Calculated properties

[r2SCAN+rVV10] MoCl₅ on a free-standing MoS₂ monolayer, associative (non-dissociative) adsorption at 0.72 nm⁻²: surface deformation energy = 0.00 eV, E_def(adsorbate) = 0.00 eV, interaction energy between the deformed adsorbate and the deformed surface = -0.49 eV, nonlocal correlation contribution to the adsorption energy (dispersion) = -0.37 eV, ΔZPE_ads = 0.01 eV, harmonic wavenumber of the highest-frequency adsorbate mode = 440 cm⁻¹
[RPBE//r2SCAN+rVV10] low-cristobalite SiO₂(101) with 4.9 single silanol groups per square nanometre, reaction O-Si(nPr)(OMe)2* + H2O → O-Si(OH)(OMe)2* + C3H8 (co-reactant's ligand exchange; following O-H* + Si(nPr)(OMe)3 → O-Si(nPr)(OMe)2* + MeOH; the grafted Si is bonded to one O of the surface), A = 1.63 nm² per surface cell (remark: r2SCAN+rVV10 missed its lab check on barriers; a higher saddle may lie on the way): activation energy from the adsorbed state = 2.34 eV, ETS relative to separated reactants = 2.10 eV, Ea,rev (from adsorbed products) = 3.06 eV
[collision-limit rate theory on r2SCAN-D4//ωB97X-D3(BJ)] the gas-phase ligand exchange AlF3 + AlCl3 → AlClF2 + AlCl2F (remark: not checked against measurements; no saddle was found, and the real rate may be far lower; the pair may be trapped as a complex): base-10 logarithm of an upper limit to the limiting high-pressure rate constant k∞ in cm³ molecule⁻¹ s⁻¹ at 100 °C = -9.5, base-10 logarithm of an upper limit to the limiting high-pressure rate constant k∞ in cm³ molecule⁻¹ s⁻¹ at 200 °C = -9.5, base-10 logarithm of an upper limit to the limiting high-pressure rate constant k∞ in cm³ molecule⁻¹ s⁻¹ at 300 °C = -9.4, base-10 logarithm of an upper limit to the limiting high-pressure rate constant k∞ in cm³ molecule⁻¹ s⁻¹ at 400 °C = -9.4
[r2SCAN+rVV10] V_O at the 180° (100) domain wall in orthorhombic Pca2_1 Hf₀.₅Zr₀.₅O₂, polar layers in register with no change of tetragonal pattern, alternating cation planes normal to c, defect with q = +2 at (0.25, 0.75, 0.25) referred to the non-polar parent cell, O site in 3-fold coordination, domain boundary area of 51 Å² per defect (remark: not checked against measurements; the defect changes its form as the wall passes; a layer can be half reversed, so the wall's places are only nominal; the periodic cell distorts the wall's potential step; the wall slides freely from some places; the fixed cell favours places midway through a step; uncorrected for its images' field, which can attract the wall): trapping energy of the defect at the domain wall, positive if attractive = 0.857 eV
[DFT-HSE06] O vacancy near an interface of the HfO₂/SiO₂/Si(110) stack, in amorphous HfO₂, 3.5 Å from the first SiO₂/HfO₂ interface (interface 2), site coordinated by 3 Hf (remark: one site in one model): integrated spin density in charge state 0 = 0.00 Bohr magnetons, shortest Hf···Hf separation across the vacancy, charge state 0 = 3.39 Å
[scalar-relativistic PBE0] an isolated pair of neutral Ar and Lu atoms, lowest electronic state found, relative to the separate atoms (remark: not checked against measurements): V(r = 1.3 Å) = 43.39 eV, V(r = 1.4 Å) = 30.20 eV, V(r = 1.5 Å) = 21.12 eV, V(r = 1.6 Å) = 14.78 eV, V(r = 1.8 Å) = 7.232 eV, V(r = 2 Å) = 3.599 eV
[r2SCAN-D4//ωB97X-D3(BJ)] reaction GeCl₃(NiPr₂)(g) + e⁻ → GeCl₃(g) + NiPr₂⁻(g) (remark: not checked against measurements): thermochemical threshold at 0 K = 2.02 eV
[r2SCAN on PBEsol geometries] amorphous-phase Cu₆₅O₃₅, amorphized by a melt-quench cycle (remark: a learned potential made the glass): density of states at the Fermi energy N(EF) = 0.54 states/(eV atom)
[rev-vdW-DF2] CH₃CH₂CH₂CH₃ adsorbed on tetragonal MoSi₂(110) with mixed Mo/Si termination (remark: this method missed its lab check on binding energies): harmonic Gibbs free energy of adsorption at 10 Pa and 200 °C = 0.61 eV, harmonic Gibbs free energy of adsorption at 10 Pa and 300 °C = 0.85 eV, harmonic Gibbs free energy of adsorption at 10 Pa and 400 °C = 1.09 eV
[HSE06 + Boltzmann transport with a constant mean free path] LiAuSn (space group P63/mmc), r2SCAN structure (remark: the same calculation in r2SCAN missed its lab check): low-field Hall coefficient R0 for H ∥ a at T = 295 K = 0.970 ×10⁻¹⁰ m³/C, low-field ordinary Hall coefficient RH at 295 K for B ∥ c = 4.38 ×10⁻¹⁰ m³/C, low-field ordinary Hall constant at 295 K, averaged over field directions (positive if hole-like) = 2.11 ×10⁻¹⁰ m³/C
[RPBE//rev-vdW-DF2] chd adsorbed on Ir(111) precovered with 11.6 F per nm², 1.03 nm² cell, chd: 1,3-cyclohexadiene (remark: the same calculation in rev-vdW-DF2 missed its lab check on clean surfaces): adsorption energy ΔE_ads (exothermic negative) = -0.59 eV, shift in adsorption energy vs. the clean surface (positive if weaker) = 0.22 eV
[harmonic transition-state theory on optB88-vdW//rev-vdW-DF2] decomposition of surface-bound C₂H₄ to surface-bound CH₂CH and hydrogen adatom on Ru(101̄1) (remark: the same calculation in rev-vdW-DF2 missed its lab check on barriers): log₁₀ of the forward rate constant kf (s⁻¹) at 200 °C = 9.8, log₁₀ of the forward rate constant kf (s⁻¹) at 300 °C = 10.3, log₁₀ of the forward rate constant kf (s⁻¹) at 400 °C = 10.7, log₁₀(k_−1/s⁻¹), reverse step, per site with θ = 1 for each reacting adsorbate, T = 300 °C = 7.4, log10 of the reactive sticking coefficient at 300 °C = 0.0
[DD-RSH-CAM] WO3 (space group P21/c), B on W's site: (+3/+2) charge transition level above the VBM = 1.43 eV, (+3/+2) charge transition level below the CBM = 2.44 eV, (0/-3) charge transition level above the VBM = 2.57 eV, (0/-3) charge transition level below the CBM = 1.30 eV
[RPBE//rev-vdW-DF2] surface reaction NbI₅(ads) + SiI₃(ads) → NbI₄(ads) + SiI₄(ads) on Si-terminated NbSi₂(101̄2) (remark: this method puts whole depositions too far uphill; the surface itself rearranges): reaction energy for separately adsorbed reactants and products = 0.12 eV
[rev-vdW-DF2] pristine Cu(100), ordered monolayer of the thiol C12H10S (R-SH → RS* + ½ H2, R = biphenyl-4-yl), grafting density 5.26 molecules/nm², 2 per simulation cell (remark: without the metal adatoms that real thiolates bind): average number of bonds to the surface = 4 per molecule, average S(molecule)–Cu(surface) bond distance = 2.34 Å
[ωB97X-D3(BJ)] RhCl(CO)₂ + SiH(CH₃)₃ → RhH(CO)₂ + SiCl(CH₃)₃ (gas-phase ligand exchange): ΔS_rxn at 298 K and 1 bar = 7.3 J/(mol K), change in zero-point energy on reaction = -4.0 kJ/mol